Calculated properties

Formula, Case, Method, Remark, C_Q(⁷¹Ga) [MHz], EFG asymmetry parameter η
amorphous InGaZnO4 (cooled at 3 K/ps), "Ga atom (bonded to 5 O; 3.33 Å from the defect) at an O vacancy holding one H (charge +1; as H on metal; the missing O was bonded to 2 In, 1 Ga and 1 Zn; nearest metals Ga at 1.6 Å, Zn at 2.0 Å, In at 2.2 Å, In at 2.6 Å and Zn at 3.3 Å)", r²SCAN, such values missed their lab check; a learned potential made the glass, 12.3, 0.60